DFT (LDA) run on (100)-oriented RuPS surface (space group P21/c), 5.3 Å slab finished: E_vac − E_CBM = 5.12 eV
PET-MAD-S 1.6 (machine-learned potential) run on Ta3W2Mo2 (space group P-1) finished: softest optical mode frequency at q = 0 (negative if unstable) = 103.4 1/cm